Simulation summary

1. hydroxyl-terminated α-Al2O3(0001) at a bridging OH coverage of 15.3 nm⁻², surface Al atom (bonded to 5 O, and to O of the adsorbate; 0.9 Å below the adsorbate-free surface's top heavy atom) beside the adsorbed product of the step OH* + MeSO3H → O3SMe* + H2O, coverage = 0.73/nm2: HSE06 ΔSCF on r2SCAN+rVV10 geometries (remark: its lab check passed, but had no case like this; its calibration, in a metal, may not carry over; the product may have lower forms) Al 2p3/2 BE (vs. E_vac of the adsorbate-free surface, one-point calibration to experiment) 77.72 eV